Calculated properties

MgPtAl (space group Pnma) by r²SCAN -> EFG Vzz (Pt) 12.1 ×10²¹ V/m², asymmetry parameter η of the Pt EFG tensor 0.62
La2Ir2Pt2P3 (space group I-4m2) by r²SCAN -> EFG Vzz (Ir) -12.8 ×10²¹ V/m², asymmetry parameter η of the Ir EFG tensor 0.20
LaOs4As12 (space group Im-3) by r²SCAN -> EFG Vzz (Os) 13.4 ×10²¹ V/m², asymmetry parameter η of the Os EFG tensor 0.00, Os quadrupolar coupling magnitude 279 MHz, position of the highest-frequency peak in the osmium NQR spectrum 140 MHz
Ba2RhAuGe (space group P4/nmm) by r²SCAN -> EFG Vzz (Rh) -1.23 ×10²¹ V/m², asymmetry parameter η of the Rh EFG tensor 0.00, EFG Vzz (Au) -20.1 ×10²¹ V/m², asymmetry parameter η of the Au EFG tensor 0.00, Au quadrupolar coupling magnitude 265 MHz, position of the highest-frequency peak in the gold NQR spectrum 133 MHz
SrHfZrIr2 (space group I-4m2) by r²SCAN -> EFG Vzz (Hf) 20.6 ×10²¹ V/m²
Hf8Co2Pt (space group C2/m) by r²SCAN -> EFG Vzz (Pt) -15.9 ×10²¹ V/m², asymmetry parameter η of the Pt EFG tensor 0.01
BaIrIn (space group P21/c) by r²SCAN -> EFG Vzz (Ir) 24.2 ×10²¹ V/m², asymmetry parameter η of the Ir EFG tensor 0.61
La6PtSn2 (space group P-62m) by r²SCAN -> EFG Vzz (Pt) 21.1 ×10²¹ V/m², asymmetry parameter η of the Pt EFG tensor 0.23
Sr4PtCu3 (space group Pmm2) by r²SCAN -> EFG Vzz (Pt) 15.5 ×10²¹ V/m², asymmetry parameter η of the Pt EFG tensor 0.70
CaScAu2 (space group P4/mmm) by r²SCAN -> EFG Vzz (Au) -17.2 ×10²¹ V/m², asymmetry parameter η of the Au EFG tensor 0.87, Au quadrupolar coupling magnitude 227 MHz, position of the highest-frequency peak in the gold NQR spectrum 127 MHz
EuYAuTe3 (space group Cmcm) by r2SCAN+rVV10 -> EFG Vzz (Au) 6.35 ×10²¹ V/m², asymmetry parameter η of the Au EFG tensor 0.61, Au quadrupolar coupling magnitude 84.0 MHz, position of the highest-frequency peak in the gold NQR spectrum 44.5 MHz
Ca2NiIrSn2 (space group Ibam) by r²SCAN -> EFG Vzz (Ir) -0.93 ×10²¹ V/m², asymmetry parameter η of the Ir EFG tensor 0.01, Ir quadrupolar coupling magnitude 18.3 MHz, position of the highest-frequency peak in the iridium NQR spectrum 9.17 MHz